Calculations on model 2 of the a-SiO₂/a-InGaZnO₄ interface with a nearby oxygen vacancy (1.7 Å from interface 1 on the amorphous SiO₂ side) with HISS (remark: one site in one model; a metastable level in HSE06; a nearby site is lower; a lower state of another sort isn't counted; includes a wider rearrangement of the stack; the same calculation in HSE06 missed its lab check) yield a +2/+1 trap level above the valence band edge of amorphous InGaZnO₄ of 3.00 eV.

Calculations on an O vacancy with 2 La in place of 2 Hf beside it near the interface of amorphous HfO2 on amorphous InGaZnO4 (5.7 Å into the amorphous HfO2 from interface 1) with HISS (remark: one site in one model; a metastable level in HSE06; the same calculation in HSE06 missed its lab check) yield a +1/0 trap level above the valence band edge of amorphous InGaZnO₄ of 1.90 eV.

With HISS, we obtain for O vacancy with added Se near the amorphous Al₂O₃/amorphous InGaZnO₄ interface (0.2 Å from interface 1 on the amorphous InGaZnO₄ side) (remark: one site in one model; the glass itself may hold the carrier; its depth differs with its charge; the same calculation in HSE06 missed its lab check) a +2/0 trap level above the valence band edge of amorphous InGaZnO₄ of 2.88 eV.